Calculated properties

When one O atom on free-standing graphene with a six-atom hole (one ring) whose 6 rim atoms each carry one F is calculated with transition-state theory on RPBE-D3(0) on r2SCAN+rVV10 geometries (remark: not checked against measurements; only between two bound sites, not for getting free; rough, by a factor of ten or more; no tunnelling), the log10 of the rate constant in s⁻¹ for crossing the barrier through the sheet from the landing site at 25 °C is -0.6 and the log10 of the rate constant in s⁻¹ for crossing the barrier through the sheet from the landing site at 400 °C is 7.0.
We ran transition-state theory on rev-vdW-DF2 on r2SCAN+rVV10 geometries on one HF molecule on a free-standing h-BN monolayer with a four-atom, N-centred triangular pore, each of the 6 pore-edge atoms saturated by one H (remark: not checked against measurements; rough, by a factor of ten or more; no tunnelling) and found that its decadic logarithm of the sheet penetration rate (s⁻¹ per opening, from free gas at 1 bar, 25 °C) is 2.2 and its decadic logarithm of the sheet penetration rate (s⁻¹ per opening, from free gas at 1 bar, 400 °C) is 3.7.
We ran transition-state theory on RPBE-D3(0) on r2SCAN+rVV10 geometries on one N atom interacting with a free-standing 1H-WS2 monolayer containing one V_S on its top face (remark: not checked against measurements; a lower path may be missing; the atom probably desorbs more easily than it passes; rough, by a factor of ten or more; no tunnelling) and found that its log10 k in s⁻¹ for penetration from the landing site, arrival from above, 25 °C is -108.7 and its log10 k in s⁻¹ for penetration from the landing site, arrival from above, 400 °C is -40.8.
We ran transition-state theory on HSE06-D3(BJ) on r2SCAN+rVV10 geometries on a single B atom on a pristine freestanding 1H-WS2 monolayer (remark: not checked against measurements; bonds of the sheet break open; only between two bound sites, not for getting free; rough, by a factor of ten or more; no tunnelling) and found that its log10 of the rate constant in s⁻¹ for crossing the barrier through the sheet from the landing site at 25 °C is 7.6 and its log10 of the rate constant in s⁻¹ for crossing the barrier through the sheet from the landing site at 400 °C is 10.6.
We ran transition-state theory on rev-vdW-DF2 on r2SCAN+rVV10 geometries on one Cl atom on free-standing graphene with a divacancy whose 4 rim atoms are replaced by N and O in turn (remark: not checked against measurements; bonds of the sheet break open; the atom probably desorbs more easily than it passes; rough, by a factor of ten or more; no tunnelling) and found that its log10 of the rate constant in s⁻¹ for crossing the barrier through the sheet from the landing site at 25 °C is -31.2 and its log10 of the rate constant in s⁻¹ for crossing the barrier through the sheet from the landing site at 400 °C is -7.0.